Simulation summary

compound	space group	case	method	remark	result
gaseous Fe(CO)3(PF3)⁻	-	doublet, anion of: tricarbonyl(trifluorophosphine)iron	ωB97X-D3(BJ)	-	Fe-C distance (center to ligand) 1.781 Å; Fe-P distance 2.042 Å; C-Fe-C angle 118 degrees; C-Fe-P angle 98 degrees
surface reaction HI_ad → H_ad + I_ad on Ru(0001) in the presence of 11.8 preadsorbed F per nm²	-	simulation cell of 1.02 nm² in the surface plane	optB88-vdW//rev-vdW-DF2	the same calculation in rev-vdW-DF2 missed its lab check on clean surfaces' barriers	activation barrier from the adsorbed reactant 0.60 eV; reverse activation barrier from the separately adsorbed products 1.33 eV
4H-SiC	P63mc	S on C's site next to interstitial F, in its lowest form at each charge	HSE06	not checked against measurements	relaxation volume (charge +1, Fermi level at the valence band top) 17.2 Å³; relaxation volume (charge +1, Fermi level at the conduction band bottom) 17.5 Å³; slope of the formation energy with tensile biaxial strain in the (001) plane (charge +1, Fermi level at the valence band top) -467 meV/%; slope of the formation energy with tensile strain under uniaxial stress along [100] (charge +1, Fermi level at the valence band top, minimum over orientations) -185 meV/%; slope of the formation energy with tensile strain under uniaxial stress along [100] (charge +1, Fermi level at the valence band top, maximum over orientations) -184 meV/%
adlayer of dmap on Al-terminated NiAl(100)	-	1.49 nm² cell, dmap: 1-dimethylamino-2-propoxide	r²SCAN+rVV10//rev-vdW-DF2	not checked against measurements	mean formation energy per adsorbate (4.7 per nm², against CH4(g), H2O(g), NH3(g) and H2(g)) 3.38 eV
the second transition state in the aqueous oxidation of the Si-Si bond of SiF3-SiH3 (a cluster model of silicon) by H2O2 with HF	-	3 further explicit waters, etchant at 1 mol/L, its parts already together, multistep oxidation; at this point: 2 Si-O bonds form, Si-Si breaks, O-O breaks and H transfer	ωB97M-V/SMD//B3LYP-D4	-	Si-Si Wiberg bond order (bond to the leaving group) 0.67; intrinsic atomic orbital charge on the central Si 1.75 e; intrinsic atomic orbital charge on the leaving Si 0.30 e
H2 adsorbed on Co/Si-terminated CoSi(100) precovered with 13.7 Si per nm²	-	1.17 nm² cell	optB88-vdW//rev-vdW-DF2	the same calculation in rev-vdW-DF2 missed its lab check on clean surfaces; it binds differently on the clean surface	change in adsorption energy from the clean surface (positive if weaker) 0.51 eV
amorphous indium-zinc oxide (5:1 In:Zn)	-	In atom (bonded to 6 O; 3.84 Å from the defect) at an O vacancy holding one H (charge +1; as H on metal; the missing O was bonded to 2 In and 2 Zn; nearest metals Zn at 1.9 Å, In at 2.2 Å, In at 2.3 Å, Zn at 2.7 Å and In at 3.8 Å)	HSE06 on r²SCAN geometries	such values missed their lab check, which had only other elements; a learned potential made the glass	quadrupole coupling C_Q of ¹¹⁵In -123 MHz
rutile SnO2	-	Ni-on-Sn substitution (Ni_{Sn}), lowest formation energy configuration for each q	HSE06	not checked against measurements	relaxation volume (charge 0) -10.6 Å³; slope of the formation energy with tensile biaxial strain in the (001) plane (charge 0) 144 meV/%; slope of the formation energy with tensile strain under uniaxial stress along [100] (charge 0) 30 meV/%
V2AlC (vanadium aluminum carbide)	P6_3/mmc, no. 194	N at a vacancy trap on the V sublattice, N adjacent to 3 Al and 2 V, including the cost of creating the vacancy, NH3 as N source with H2 as by-product, elemental reservoir for the removed V	RPBE on rescaled r²SCAN geometries	not checked against measurements	solution energy (without zero-point energy) 4.00 eV; solution energy (with zero-point energy from r2SCAN) 3.60 eV
W	Pm-3n	Si migration by the vacancy mechanism, on W's site, paired with a vacancy of W	optB86b-vdW on r²SCAN geometries	the same calculation in r2SCAN missed its lab check on differences between solutes	activation energy of diffusion with equilibrium vacancies 5.85 eV; activation energy of diffusion at a fixed vacancy concentration 2.24 eV
α-Al2O3(0001) surface without adsorbates	-	band of the antisymmetric Si-C stretch of CH3 bonded to Si (mixed with the rock of CH3 bonded to Si; 2 modes per cell) at the reacting site after the step SiMe3(NMe2) → SiMe3* + NMe2*, lateral cell size 1.4 nm²	PBEsol	other bonds also changed, which the equation doesn't show; the product may have lower forms	mean length of the stretching bonds 1.865 Å
the reaction Ti(cyclo[CCHCHCHCHCH])* → Ti* + cyclo[CCHCHCHCHCH]* on Si/Ti-terminated C54-TiSi2(131) (axes a < b < c)	-	-	harmonic transition-state theory on r²SCAN+rVV10//rev-vdW-DF2	the same calculation in rev-vdW-DF2 missed its lab check on barriers	log10 of the forward rate constant in s⁻¹ (200 °C) -5.6; log10 of the forward rate constant in s⁻¹ (300 °C) -2.3; log10 of the forward rate constant in s⁻¹ (400 °C) 0.1; log10 of the backward rate constant in s⁻¹ (300 °C, per site at unit coverages) 5.8